single Al atom inserted into the a-Si:H network at 10 at.% H, E$_F$ − E$_{VBM}$ = E$_g$/2 | DD-PBE0 on r2SCAN geometries (remark: not checked against measurements; a learned potential made the glass; the cell was lower at charge 0, which isn't counted) | energetically favoured charge state: 1 e
an extra K atom in amorphous AlN, Fermi level at mid-gap | DFT-r2SCAN (remark: not checked against measurements; a learned potential made the glass) | energetically favoured charge state: 1 e
an extra La atom in amorphous SiOCN with 11% H, Fermi level at mid-gap | HSE06 on r2SCAN geometries (remark: not checked against measurements; the glass is a bond-switching model) | energetically favoured charge state: 1 e
an extra Al atom in organosilicate glass (SiCOH) with one methyl group to three Si, Fermi level at mid-gap | r2SCAN+rVV10 on r2SCAN geometries (remark: not checked against measurements; the glass is a bond-switching model) | energetically favoured charge state: 1 e
additional molybdenum atom in the amorphous HfSiO$_4$ matrix, E$_F$ − E$_{VBM}$ = E$_g$/2 | PBEsol on r2SCAN geometries (remark: not checked against measurements; a learned potential made the glass; a higher charge may be more stable) | energetically favoured charge state: 3 e
extra In atom in H-free amorphous silicon oxycarbide with 9% C, E$_F$ − E$_{VBM}$ = E$_g$/2 | r2SCAN+rVV10 on r2SCAN geometries (remark: not checked against measurements; the glass is a bond-switching model) | energetically favoured charge state: 1 e
Si [Fd-3m], N on an interstitial site at the Frank sessile partial dislocation of interstitial type, Burgers vector 1/3⟨111⟩, line along ⟨110⟩, fault plane (111), core structure: 5/7 ring, with every atom fourfold, one defect per 15.4 Å of line | HSE06 on r2SCAN geometries (remark: not checked against measurements) | ground-state charge of the core-segregated defect with E$_F$ at the middle of the band gap: 0.00 e | lowest-formation-energy charge state in the bulk crystal, E$_F$ at midgap: 0.00 e | core-site defect level (+1/0) above bulk E$_v$: 0.47 eV | bulk defect level (+1/0) above E$_v$: 0.52 eV | bulk defect level (0/-1) above E$_v$: 0.87 eV
interstitial Cu in porous organosilicate glass (SiCOH) (methyl:Si ratio 2:3), E$_F$ − E$_{VBM}$ = E$_g$/2 | PBEsol on r2SCAN geometries (remark: not checked against measurements; the glass is a bond-switching model) | energetically favoured charge state: 1 e
additional aluminum atom in the amorphous Si$_4$O$_5$N$_2$ matrix, E$_F$ − E$_{VBM}$ = E$_g$/2 | DFT-r2SCAN (remark: not checked against measurements; a learned potential made the glass) | energetically favoured charge state: 1 e
extra Ga atom in organosilicate glass (SiCOH), CH$_2$ bridge fraction 25%, E$_F$ − E$_{VBM}$ = E$_g$/2 | PBEsol on r2SCAN geometries (remark: not checked against measurements; the glass is a bond-switching model) | energetically favoured charge state: 1 e
GaN [P6$_3$mc], silicon on the gallium sublattice at a threading edge dislocation with b = 1/3⟨11-20⟩, Burgers vector 1/3⟨11-20⟩, line along [0001], glide plane (1-100), core structure: 8 ring, one defect per 10.4 Å of line | HSE06 on r2SCAN geometries (remark: not checked against measurements) | ground-state charge of the core-segregated defect with E$_F$ at the middle of the band gap: 1 e | lowest-formation-energy charge state in the bulk crystal, E$_F$ at midgap: 1 e | core-site defect level (+1/0) above bulk E$_v$: 2.26 eV | core-site defect level (0/-1) above bulk E$_v$: 2.32 eV
additional iridium atom in the amorphous SiO$_2$ matrix, E$_F$ − E$_{VBM}$ = E$_g$/2 | PBEsol on r2SCAN geometries (remark: not checked against measurements; a learned potential made the glass) | energetically favoured charge state: 0.00 e
additional indium atom in the amorphous Ta$_2$O$_5$ matrix, E$_F$ − E$_{VBM}$ = E$_g$/2 | PBEsol on r2SCAN geometries (remark: not checked against measurements; a learned potential made the glass) | energetically favoured charge state: 3 e
interstitial In in a-SiCN:H with 39 at.% H, E$_F$ − E$_{VBM}$ = E$_g$/2 | PBEsol on r2SCAN geometries (remark: not checked against measurements; the glass is a bond-switching model) | energetically favoured charge state: 1 e
single K impurity in hydrogenated a-SiC with 42% H, E$_F$ − E$_{VBM}$ = E$_g$/2 | HSE06 on r2SCAN geometries (remark: not checked against measurements; the glass is a bond-switching model) | energetically favoured charge state: 1 e
Na dissolved interstitially in low-k organosilicate glass (SiCOH) with two CH3 groups for every three Si, E$_F$ − E$_{VBM}$ = E$_g$/2 | DFT-r2SCAN (remark: not checked against measurements; the glass is a bond-switching model) | energetically favoured charge state: 1 e